Simulation summary

[r2SCAN meta-GGA] near-interface V_Ga for SiO₂ on polar-face GaN, 5.9 Å from interface 1 on the GaN side, GaN (0001) (Ga face) meets SiO₂, 4 N bonded site, EF − E_VBM(GaN) = 0, elemental reference α-Ga (remark: one site in one model; not converged with the cell's size; an unsure charge correction; not checked against measurements): formation energy of the defect with charge q = -2 = 9.47 eV, formation energy of the defect with charge q = -3 = 11.09 eV